Computed values

We ran r²SCAN+rVV10 on the reaction [C9H17N2]* + Ru(tmm)(CO)3 → [C9H17N2]Ru(tmm)(CO)2* + CO (Ru(tmm)(CO)3 = tricarbonyl(trimethylenemethane)ruthenium) at a full inhibitor layer of 1,3-diisopropylimidazol-2-ylidene (bound by IiPr + H* → C9H17N2*; 0.7 per nm²) on methyl-terminated amorphous SiO2 with residual OH (2.8 Si-CH3 and 1.4 OH per nm²), a model of SiOCH (1.45 nm² surface unit cell) (remark: not checked against measurements; a higher saddle may lie on the way; from a constrained structure, not a true saddle; one patch of a glass that a learned potential made; the slab may have a lower form) and found that its transition-state level, with the zero of energy at the separated reactants is 1.98 eV and its ΔE‡ (from the adsorbed state) is 2.54 eV.
When bis(ethylcyclopentadienyl)ruthenium adsorbed on a full inhibitor layer of (dimethylamino)trimethylsilane (bound by SiMe3(NMe2) → SiC5H14N* + ½ H2; 2.0 per nm²), less one molecule per cell, on clean Rh(111) (0.99 nm² surface unit cell) is calculated with r²SCAN+rVV10 (remark: not checked against measurements; crowded by its periodic images; r2SCAN+rVV10's magnetism here may be an artefact), the non-dissociative adsorption energy (negative if bound) is -1.20 eV.
When the reaction Si-H* + Ru(dmbd)(CO)3 → Si-Ru(CO)3(dmbd·H)* (Ru(dmbd)(CO)3 = tricarbonyl(2,3-dimethylbutadiene)ruthenium) on Si(110), with one H on each top Si atom (1.25 nm² cell) is calculated with r²SCAN+rVV10 (remark: this method missed its lab check on barriers), the ΔE‡ (from the adsorbed state) is 1.53 eV and the transition-state level, with the zero of energy at the separated reactants is 1.07 eV.
When the reaction O-[C3H9Si]* + InCp → O-In* + [C3H9Si]C5H5 (InCp = (cyclopentadienyl)indium) at a full inhibitor layer of (dimethylamino)trimethylsilane (bound by SiMe3(NMe2) + H* → SiC3H9* + C2H7N; 2.7 per nm²) on a-Al2O3 (7.2 OH/nm²) (1.11 nm² slab cell, gas phase at 10 Pa) is calculated with transition-state theory on HSE06-D3(BJ)//r²SCAN+rVV10 (remark: not checked against measurements; an unconfirmed saddle; one patch of a glass that a learned potential made; the slab has a lower form; with estimated vibrations), the log10 of the rate constant from the adsorbed state in s⁻¹ at 250 °C is -11.6.
We ran transition-state theory on r²SCAN+rVV10 on the reaction Ru(chd)(CO)2* + H2 → RuH(CO)2(chd·H)* on AlN(0001), with NH2 on three in four of the top Al atoms and NH3 on the rest, carrying the product of Ru(chd)(CO)3 → Ru(chd)(CO)2* + CO (1.00 nm² cell, gas at 10 Pa) (remark: not checked against measurements; the polar slab has an unscreened field; the surface rearranged as it relaxed) and found that its log10 of the pre-exponential factor for the reaction from the adsorbed state in s⁻¹ at 250 °C is 12.8 and its log10 of the rate constant from the adsorbed state in s⁻¹ at 250 °C is 8.8.
We ran transition-state theory on r²SCAN+rVV10 on tris(cyclopentadienyl)lanthanum adsorbed on a full inhibitor layer of butanethiol (bound by BuSH + OH* → C4H9S* + H2O; 3.3 per nm²) on a-HfO2 (6.7 OH/nm²) (1.19 nm² surface unit cell) (remark: not checked against measurements; one patch of a glass that a learned potential made; with estimated vibrations) and found that its Arrhenius activation energy of molecular desorption at 250 °C is 1.20 eV, its log10 of the desorption prefactor of the molecularly adsorbed species in s⁻¹ at 250 °C is 19.1, its log10 k_des (k_des in s⁻¹) for desorption of the intact molecule at 150 °C is 4.8, its log10 k_des (k_des in s⁻¹) for desorption of the intact molecule at 250 °C is 7.5 and its log10 k_des (k_des in s⁻¹) for desorption of the intact molecule at 350 °C is 9.4.
We ran r²SCAN+rVV10 on H2 adsorbed on TiN(111), with a full layer of O in the places of the next N, and H on one O in three, carrying the product of O-H* + CoCp2 → O-Co(C5H5)* + CpH (0.93 nm² surface unit cell) (remark: the precursor's own reaction is doubtful) and found that its shortest distance from the molecule's H to the surface's O is 2.54 Å and its net charge of the adsorbed molecule by Bader charge analysis is 0.00 e.
We ran transition-state theory on r²SCAN+rVV10 on the reaction MoO2Cl2 → MoO2Cl* + Cl* at a full inhibitor layer of butanethiol (bound by BuSH → C4H9S* + ½ H2; 5.6 per nm²) on clean Cu(110) (1.08 nm² slab cell, gas phase at 10 Pa) (remark: not checked against measurements; from a constrained structure, not a true saddle; the inhibitors move aside, over an unknown barrier; the top may be a constrained point on the way into the layer; with estimated vibrations) and found that its Arrhenius activation energy of the reaction from the adsorbed state at 400 °C is 1.60 eV, its log10 of the rate constant from the adsorbed state in s⁻¹ at 400 °C is 0.2, its log10(k_−1/s⁻¹) for the reverse step at 400 °C is -1.3 and its log₁₀ of the forward reaction rate per surface site (s⁻¹) at 400 °C, back reaction ignored is -9.8.
We ran transition-state theory on rev-vdW-DF2//r²SCAN+rVV10 on the reaction O-H* + MoCl5 → O-MoCl4* + HCl at a full inhibitor layer of ethanol (bound by EtOH + OH* → C2H5O* + H2O; 4.5 per nm²), less one molecule per cell, on hydroxylated monoclinic ZrO2(-111), with 4.5 bridging OH per nm² (1.33 nm² cell, gas at 10 Pa) (remark: not checked against measurements; with estimated vibrations) and found that its log₁₀ of the net reaction rate per surface site (s⁻¹) at 250 °C, side reactions ignored is 4.1, its log₁₀ of the net reaction rate per surface site (s⁻¹) at 400 °C, side reactions ignored is 4.1 and its log₁₀ of the net reaction rate per surface site (s⁻¹) at 550 °C, side reactions ignored is 4.0.
We ran r²SCAN+rVV10 on MoF6 adsorbed on clean Ta(110) (1.23 nm² surface unit cell) (remark: the adsorbed molecule has a nearly broken bond) and found that its non-dissociative adsorption energy (negative if bound) is -4.28 eV.
We ran transition-state theory on rev-vdW-DF2//r²SCAN+rVV10 on the reaction C4H9S* → C4H8 + S* + H* at a full inhibitor layer of butanethiol (bound by BuSH + OH* → C4H9S* + H2O; 3.8 per nm²) on disordered RuO2 layer on Ru(0001), with 3.8 OH per nm² (a model of ruthenium's native oxide) (1.57 nm² surface unit cell) (remark: r2SCAN+rVV10 missed its lab check on layers' densities and losses; its electronic state is in doubt; one patch of a glass that a learned potential made) and found that its kB T² d ln k_fwd/dT at 250 °C is 1.53 eV, its log10 of the forward reaction rate constant in s⁻¹, T = 250 °C is -1.4, its log10(k_−1/s⁻¹) for the reverse step at 250 °C is 5.4, its Arrhenius activation energy for desorption of the gaseous product at 250 °C is 0.54 eV and its log10 of the rate coefficient for desorption of the gaseous product in s⁻¹ at 250 °C is 11.6.
When HfCl4 adsorbed on a full inhibitor layer of imidazole (bound by imidazole → C3H3N2* + ½ H2; 6.1 per nm²), less one molecule per cell, on clean W(110) (1.48 nm² surface unit cell) is calculated with rev-vdW-DF2//r²SCAN+rVV10 (remark: not checked against measurements; the inhibitors move aside, over an unknown barrier), the non-dissociative adsorption energy (negative if bound) is -1.11 eV.
When the reaction Ge-H* + MoO2Cl2 → Ge-Cl* + MoHO2Cl on H/Si0.5Ge0.5(100)-(2×1) (two H per dimer, one on each atom) (1.22 nm² slab cell, gas phase at 10 Pa) is calculated with transition-state theory on r²SCAN+rVV10 (remark: this method missed its lab check on sticking probabilities; one random arrangement of the alloy), the Arrhenius activation energy of the reaction from the adsorbed state at 250 °C is 0.90 eV, the log10 of the pre-exponential factor for the reaction from the adsorbed state in s⁻¹ at 250 °C is 12.3, the log10 of the rate constant from the adsorbed state in s⁻¹ at 250 °C is 3.6, the log10(k_−1/s⁻¹) for the reverse step at 250 °C is 10.1 and the log10 of the reaction probability per impingement at T = 250 °C is -9.6.
We ran optB88-vdW//r²SCAN+rVV10 on the reaction Ru(tmm)(CO)3 → Ru(tmm)(CO)2* + CO* (Ru(tmm)(CO)3 = tricarbonyl(trimethylenemethane)ruthenium) at a full inhibitor layer of butylamine (bound by BuNH2 → C4H10N* + ½ H2; 2.5 per nm²) on clean Ru(0001) (1.57 nm² surface unit cell) (remark: not checked against measurements; the inhibitors move aside, over an unknown barrier) and found that its energy change of reaction from isolated reactants to adsorbed products is -2.73 eV.
When the reaction C5H13O2Si* + H2 → C5H14O2Si + H* at a full inhibitor layer of trimethoxy(propyl)silane (bound by Si(nPr)(OMe)3 + H* → SiC5H13O2* + CH4O; 2.0 per nm²) on amorphous WO3 with 4.1 OH per nm² (a model of tungsten's native oxide) (1.46 nm² cell) is calculated with HSE06-D3(BJ)//r²SCAN+rVV10 (remark: r2SCAN+rVV10 missed its lab check on layers' densities and losses; one patch of a glass that a learned potential made; the saddle covers only part of the step), the ΔE‡ (from the adsorbed state) is 2.44 eV and the transition-state level, with the zero of energy at the separated reactants is 2.37 eV.
We ran r²SCAN+rVV10 on the reaction Hf(NMe2)4 → HfC6H18N3* + C2H6N* (Hf(NMe2)4 = tetrakis(dimethylamido)hafnium) at a full inhibitor layer of aniline (bound by aniline → C6H6N* + ½ H2; 3.9 per nm²), less one molecule per cell, on O-precovered Mo(110) (θ = 0.5 ML, threefold hollows, 2×1 structure) (1.82 nm² surface unit cell) (remark: not checked against measurements; from a constrained structure, not a true saddle; the inhibitors move aside, over an unknown barrier; the top may be a constrained point on the way into the layer) and found that its transition-state level, with the zero of energy at the separated reactants is 0.74 eV.